{"formula": "WC-type niobium nitride", "case": "ε_biax = +2.4% in the (10-10) plane, all other strains zero", "xc": "DFT-PBEsol", "average distance from each atom to its closest neighbor [Å]": 2.240, "minimum first-shell coordination distance d_min of Nb [Å]": 2.240, "maximum distance from Nb to its first-shell neighbors [Å]": 2.259}
{"formula": "Hf3Si3N8", "sg": "R3", "case": "+2.25% shear deformation between [0001] and [1-100]", "xc": "DFT-PBEsol", "average distance from each atom to its closest neighbor [Å]": 1.803, "minimum first-shell coordination distance d_min of Hf [Å]": 1.963, "maximum distance from Hf to its first-shell neighbors [Å]": 2.204}
{"formula": "Lu2GaAlO6", "sg": "R3", "case": "in the In2GaAlO6 lattice", "xc": "DFT-PBEsol", "average distance from each atom to its closest neighbor [Å]": 1.975, "avg. NN distance at the Lu site (6 neighbors) [Å]": 2.181}
{"formula": "In3AlAs4", "sg": "P3m1", "case": "in the In3AlSb4 lattice", "xc": "DFT-PBEsol", "average distance from each atom to its closest neighbor [Å]": 2.747, "avg. NN distance at the As site (4 neighbors) [Å]": 2.785}
{"formula": "nickel(II) telluride", "case": "2D sheet, both in-plane lattice constants changed by +1.2%", "xc": "DFT-PBE", "average distance from each atom to its closest neighbor [Å]": 2.511, "distance between the outermost atomic planes [Å]": 3.592, "minimum first-shell coordination distance d_min of Te [Å]": 2.511, "maximum distance from Te to its first-shell neighbors [Å]": 2.513}
{"formula": "Pb2SnTiO6", "sg": "P4mm", "case": "-3% strain along the [100] axis, no transverse cell relaxation", "xc": "DFT-PBEsol", "average distance from each atom to its closest neighbor [Å]": 2.038, "minimum first-shell coordination distance d_min of O [Å]": 1.768, "maximum distance from O to its first-shell neighbors [Å]": 2.163}
{"formula": "HfW2S3Se3", "case": "sheet, +1% biaxial strain in its plane", "xc": "DFT-PBEsol", "average distance from each atom to its closest neighbor [Å]": 2.463, "distance between the outermost atomic planes [Å]": 3.478, "minimum first-shell coordination distance d_min of W [Å]": 2.362, "maximum distance from W to its first-shell neighbors [Å]": 2.587}
{"formula": "HfTi2S5Se", "sg": "P3m1", "case": "in the HfZr2S5Se lattice", "xc": "PBE+D3(BJ)", "average distance from each atom to its closest neighbor [Å]": 2.512, "avg. NN distance at the Ti site (6 neighbors) [Å]": 2.506}